Q: What does HSE06 give for RbC3O3 in C2/m?
A: The lattice constant a is 12.60 Å, the lattice constant b is 8.417 Å and the lattice constant c is 3.999 Å.

Q: What does PBEsol give for the (110) facet of tetragonal Y₅PtTe₄ in I4/mmm, #139 (6.0 Å film)?
A: The surface energy is 0.52 J/m².

Q: What does r²SCAN give for the (010) facet of orthorhombic LaRh₂Zn₅ in Immm, #71 (11.2 Å film)?
A: The work function is 3.99 eV.

Task: estimate the PBEsol result for a neutral Al interstitial in FeAlF6 in P-31c (48-atom cell, from the pure elements).
Answer: formation energy -4.41 eV